First-principles data

Crystal  Space group  System  Method  Remark  Result
rhodium iridium boride (RhIr5B4)  C2/m, no. 12  (100) surface plane, outermost layer 2 Ir, subsurface B  r²SCAN  -  mean in-plane tensile surface stress 1.7 N/m
indium gallium zinc oxide (InGaZnO4)  P2/m, no. 10  Zn vacancy complexed with N substituting for O (VZn–NO), chemically ordered alloy  r²SCAN  the host may rearrange around N_O–v_Zn(+1); the host may rearrange around N_O–v_Zn(0); N_O–v_Zn can rearrange into a lower defect  metastable (0/+) defect level above the top of the valence band 1.38 eV
Cu2Ga2Te3S  C2, no. 5  F substituting for Te (FTe), Wyckoff position 2a (0, 0.73, 0)  r2SCAN+rVV10 with HSE06 band edges  -  (-/+) defect level above the top of the valence band 0.76 eV; (-/+) defect level below the bottom of the conduction band 0.72 eV
gold aluminum telluride (AuAlTe2)  Ibam, no. 72  H interstitial defect (H_i)  HSE  -  (0/+) defect level above the top of the valence band 0.96 eV; (0/+) defect level below the bottom of the conduction band 0.44 eV; (-/0) defect level above the top of the valence band 1.35 eV; (-/0) defect level below the bottom of the conduction band 0.06 eV
(100)-oriented orthorhombic BiFeO3 surface  -  outermost layer 2 O, subsurface Bi  r2SCAN+U  -  energy of occupied surface states above the valence band maximum 0.22 eV; mean in-plane tensile surface stress 1.9 N/m
Mg3Al14O24  Cm  F on O's site, site 2a at 0.27 0 0.63, in the growth that favours it most  r2SCAN with HSE06 band edges  further charges may be stable  formation energy E_f of the defect with charge +1 for a Fermi level at the top of the valence band -4.03 eV; formation energy E_f of the defect with charge -1 for a Fermi level at the top of the valence band 8.84 eV
AgAlGe2O6  C2/c, no. 15  Ag vacancy (VAg)  r2SCAN with HSE06 band edges  further charges may be stable  emission bandwidth at room temperature for electron capture by a center of charge 0 0.61 eV
titanium silicide (TiSi)  Cmcm, no. 63  dilute B substituting for Si (BSi)  r²SCAN  with a chemical potential of -0.54 eV for the replaced atom  impurity solution energy relative to its pure element -0.15 eV
(010)-oriented kagome-staircase Ni3V2O8 surface  -  outermost layer half a layer of O, subsurface NiVO2, from the bulk band edges  r2SCAN+U  -  EA 5.2 eV
tetragonal rutile SnO2  -  Y substituting for Sn (YSn), growth conditions giving the lowest defect formation energy  r2SCAN with HSE06 band edges  further charges may be stable  defect formation energy at mid-gap 2.23 eV
HfSiO4  I41/amd  N on O's site next to Y on Hf's site  HSE  -  metastable (2+/3+) defect level above the top of the valence band 1.45 eV; metastable (2+/3+) defect level below the bottom of the conduction band 5.80 eV
(101)-oriented Ag2CuPS4 surface  I-4, no. 82  outermost layer half a layer of Ag, subsurface S, from the bulk band edges  r²SCAN  -  ionization potential 5.3 eV
scandium niobium iridium antimonide (ScNbIr2Sb2)  Pmn2_1, no. 31  (001) surface plane, outermost layer half a layer of Ir, subsurface ScSb, from the bulk band edges  HSE  -  ionization potential 4.3 eV
rock-salt SrTe  Fm-3m  Fe on Sr's site  r2SCAN+rVV10 with HSE06 band edges  -  (0/+) defect level above the top of the valence band 0.51 eV; (0/+) defect level below the bottom of the conduction band 1.94 eV; (-/0) defect level above the top of the valence band 1.68 eV; (-/0) defect level below the bottom of the conduction band 0.76 eV
rubidium iron sulfide (RbFeS2)  Immm, no. 71  (010) surface plane, outermost layer S, subsurface Rb2Fe2S2  r2SCAN+rVV10  -  energy of occupied surface states above the valence band maximum 0.26 eV; empty surface state depth below EC 0.12 eV; mean in-plane tensile surface stress -0.3 N/m
barium hafnium arsenide (Ba4HfAs4)  P4_2/nmc, no. 137  (110) surface plane, outermost layer 2 Ba, subsurface 2 As  r2SCAN+rVV10  -  E_surf 0.5 J/m²
indium gallium arsenide (InGa2As3)  Cc, no. 9  C substituting for As (CAs), lattice site 4a (0.36 0.41 0.11), growth environment most favourable for its incorporation  r2SCAN+rVV10 with HSE06 band edges  -  formation energy E_f of the defect with charge 0 for a Fermi level at the top of the valence band 2.30 eV; formation energy E_f of the defect with charge -1 for a Fermi level at the top of the valence band 2.32 eV
D023-ZrGa3  I4/mmm  dilute Cu solute  r²SCAN  it replaces Ga; with a chemical potential of -0.16 eV for the replaced atom  impurity solution energy relative to its pure element -0.23 eV
lanthanum rhodium germanide (LaRh2Ge2)  I4/mmm, no. 139  dilute-limit Ir incorporation  r²SCAN  it replaces Rh  solution energy referenced to the solute chemical potential at saturation 0.00 eV; volume difference relative to the pure host 0.0 Å³ per solute atom
CdI2-type NiO2  -  Cu interstitial defect (Cu_i)  r2SCAN+rVV10 with HSE06 band edges  further charges may be stable  (+/2+) defect level above the top of the valence band 1.29 eV; (+/2+) defect level below the bottom of the conduction band 1.19 eV
α-quartz SiO2  P3_221, no. 154  B substituting for Si complexed with As substituting for Si (BSi–AsSi)  r²SCAN  -  binding energy Eb for As_Si^{+} + B_Si^{0} → (As_Si–B_Si)^{+} (> 0 is attractive) 0.42 eV; binding energy Eb for As_Si^{+} + B_Si^{-} → (As_Si–B_Si)^{0} (> 0 is attractive) 1.44 eV
Ca2B6O11  P2_1/c, no. 14  vanadium substituting for Ca, lattice site 4e (0.42, 0.16, 0.64), growth environment where the defect forms most readily  r2SCAN with HSE06 band edges  -  formation energy E_f of the defect with charge -3 for a Fermi level at the top of the valence band 19.47 eV
Zr-Ga compound Zr2Ga  I4/mcm, no. 140  neutral Ga vacancy (VGa), Ga-rich growth conditions  r²SCAN  -  ΔEf without atomic relaxation 2.72 eV; Δμ_tot 0.0 μ_B
gallium tin sulfide (Ga4SnS7)  Pc, no. 7  N substituting for S (NS), Wyckoff position 2a (0.22, 0.24, 0.93)  HSE  further charges may be stable  (-/0) defect level above the top of the valence band 0.55 eV; (-/0) defect level below the bottom of the conduction band 2.69 eV
cesium telluride (Cs2Te3)  Cmc2_1, no. 36  F substituting for Te (FTe), 8b (0.25, 0.33, 0.85)  r2SCAN+rVV10 with HSE06 band edges  -  (0/+) defect level above the top of the valence band 0.55 eV; (0/+) defect level below the bottom of the conduction band 0.62 eV; (-/0) defect level above the top of the valence band 0.82 eV; (-/0) defect level below the bottom of the conduction band 0.35 eV
CaAl2O(BO3)2  R-3c, no. 167  self-trapped hole polaron  r²SCAN  -  self-trapping energy 1.25 eV; level position above the VBM 2.64 eV; lattice distortion energy 1.39 eV; hopping barrier 0.38 eV
half-Heusler TiCoSb  F-43m, no. 216  Co vacancy (VCo), growth conditions giving the lowest defect formation energy  r2SCAN with HSE06 band edges  -  defect formation energy at mid-gap 0.82 eV
monoclinic HfO2  -  Hf vacancy complexed with Nb substituting for Hf (VHf–NbHf)  HSE  the host may rearrange around Nb_Hf–v_Hf(+1); Nb_Hf–v_Hf can rearrange into a lower defect; the host may rearrange around v_Hf(0)  binding energy Eb for Nb_Hf^{+} + V_Hf^{0} → (Nb_Hf–V_Hf)^{+} (> 0 is attractive) 0.36 eV
(120)-oriented LT-ZrMo2O8 surface  -  outermost layer O, subsurface O, O (out of MoO), half a layer of O, MoO, Mo (out of MoO), Zr and O  r²SCAN  -  E_surf 0.6 J/m²
Co3Ge2  R-3m  neutral Co vacancy, Co-rich  r²SCAN  -  ΔEf without atomic relaxation 1.03 eV; Δμ_tot 0.6 μ_B
(10-10)-oriented hexagonal MnPtGa surface  P6_3/mmc, no. 194  outermost layer half a layer of Mn, subsurface PtGa  r²SCAN  -  vacuum work function 4.3 eV
chromium rhodium tin oxide (CrRhSnO6)  P4_2nm, no. 102  (001) surface plane, outermost layer half a layer of CrO2, subsurface SnO2 and, on the other side, outermost layer half a layer of CrO2, subsurface RhO2  r²SCAN  -  averaged surface energy E_surf 2.00 J/m²; mean tensile surface stress τ (in-plane average) 0.3 N/m